With r²SCAN, we obtain for MgPdCuAl (F-43m) an average volume of magnesium atoms by Bader partitioning of 5.2 Å^3, an average volume of palladium atoms by Bader partitioning of 25.0 Å^3, an average volume of copper atoms by Bader partitioning of 17.8 Å^3 and an average volume of aluminum atoms by Bader partitioning of 9.6 Å^3.
Calculations on SbOF3 (P-1) with r²SCAN+rVV10 yield an elastic modulus c45 of -2.2 GPa, an elastic modulus c46 of -0.1 GPa and an elastic modulus c56 of 3.1 GPa.
Calculations on NpPd5Al2 (I4/mmm) with r²SCAN yield an average partial charge on neptunium by Bader partitioning of 1.47 e, an average partial charge on palladium by Bader partitioning of -1.07 e and an average partial charge on aluminum by Bader partitioning of 1.94 e.
Calculations on Ca2Pt2Au (C2/c) with r²SCAN yield an average partial charge on calcium by Bader partitioning of 1.41 e, an average partial charge on platinum by Bader partitioning of -1.04 e and an average partial charge on gold by Bader partitioning of -0.75 e.
With r²SCAN+U+rVV10, we obtain for TlTi2Cl6 (C2/m) a μ_0M of 0.14 T.
Calculations on Li5MoBr8 (Cmmm) with r²SCAN+U yield a net magnetic moment μ of 0.0 μB/atom.
Calculations on Sc2Hf3Fe2 (C2/m) with r²SCAN yield an average partial charge on scandium by Bader partitioning of 1.32 e, an average partial charge on hafnium by Bader partitioning of 0.52 e and an average partial charge on iron by Bader partitioning of -2.11 e.
With r²SCAN+U, we obtain for NaFeP2O6F2 (P21/c) a B_0 of 56 GPa.
Calculations on La2PtSi (P21/m) with r²SCAN yield a 450 nm reflectance of 42 %, a 550 nm reflectance of 46 %, a 633 nm reflectance of 49 % and a 650 nm reflectance of 50 %.
Calculations on Ca4Co3In16 (P4/mmm) with r²SCAN yield a volume per atom of 23 A^3/atom.
With r²SCAN+rVV10, we obtain for NaPbLaCl6 (P-31c) an average volume of sodium atoms by Bader partitioning of 8.9 Å^3, an average volume of lead atoms by Bader partitioning of 24.5 Å^3, an average volume of lanthanum atoms by Bader partitioning of 20.9 Å^3 and an average volume of chlorine atoms by Bader partitioning of 35.0 Å^3.
With r²SCAN+U, we obtain for CaLa2Fe3O9 (Pnma) an electron effective mass for density of states calculations of 1.9 m_e, an effective density of states in the conduction band at room temperature of 6.7e+19 per cm³, a gap to the next-higher conduction band in the same spin channel of 0.43 eV, a m_h of 1.1 m_e, a hole DOS mass m_dh of 2.1 m_e and a 300 K effective density of valence-band states N_V of 7.9e+19 per cm³.